[r2SCAN] Rh2NiAl3 in P2/m: average volume per atom = 12.8 Å³ per atom
[r2SCAN] IrV₂C in P6₃/mmc: calculated band gap = 0.00 eV